Simulation summary

Formula & Space group & Case & Method & Density of states within about 0.4 eV of the Fermi energy [states/eV per atom] \\
\hline
HfReSi & P$\bar{6}$2m, hexagonal & Ga dopant on a Si site (GaSi) (9-fold site), 16.7% Ga & DFT-r2SCAN & 0.354 \\